DFT results

| compound | system | functional | remark | (+1/0) charge transition level above the VBM of amorphous InGaZnO4 [eV] |
|---|---|---|---|---|
| O-vacancy complex with 2 N in place of 2 neighboring O, near the interface between amorphous Al2O3 and the amorphous InGaZnO4 beneath it | 1.2 Å from interface 1 on the amorphous Al2O3 side | TASK | one site in one model; a metastable level in HSE06; the glass itself may hold the carrier; includes a wider rearrangement of the stack; the same calculation in HSE06 missed its lab check | 0.41 |